DFT results

Q: What does DFT-HSE06 give for ordered Cs2PdTe1.5Se0.5 (space group Pm)?
A: The calculated bandgap energy is 1.81 eV.

Task: estimate the rMS-RPBEl result for ordered PtS1.5Te0.5 (space group C2/m).
Answer: calculated bandgap energy 0.00 eV

Q: What does HSE12s give for Pt3Cu4Sn (space group C2/m)?
A: The calculated bandgap energy is 0.00 eV.

Q: What does DFT-HSE06 give for NiAgIn2 (space group P21/m)?
A: The calculated bandgap energy is 0.00 eV.

Q: What does B3LYP give for SiS2 (silicon disulfide) (space group Pa-3) (remark: doubtful: the k-mesh, or the interpolation on it, may be too coarse)?
A: The calculated bandgap energy is 0.41 eV.

Q: What does BLYP give for ScO2 (space group C2/m) (+1.2% biaxial strain in the (001) plane)?
A: The calculated bandgap energy is 3.41 eV.

Task: estimate the DFT-r2SCAN result for ordered Rb0.5K0.5AgCl3 (space group P-1) (pressurized to 4 GPa).
Answer: calculated bandgap energy 0.00 eV

Q: What does DFT-HSE06 give for In2Al5As4P3 (space group R3m) (pressurized to 2 GPa)?
A: The calculated bandgap energy is 1.38 eV.

Task: estimate the WC result for Sr2AgO2I (space group R-3m).
Answer: calculated bandgap energy 2.67 eV

Q: What does DFT (LDA) give for Zr2MnCu (space group P4/mmm) (ordering with P4/mmm symmetry, 33% of pairs unlike)?
A: The calculated bandgap energy is 0.00 eV.

Task: estimate the HISS result for TiRh4Zn2Ge (space group P4/mmm) (ordering with P4/mmm symmetry, 33% of pairs unlike).
Answer: calculated bandgap energy 0.00 eV

Task: estimate the HSE06+D3 result for C11H24Cl6Ga2Te2 (space group P-1) (pressurized to 1 GPa).
Answer: calculated bandgap energy 5.05 eV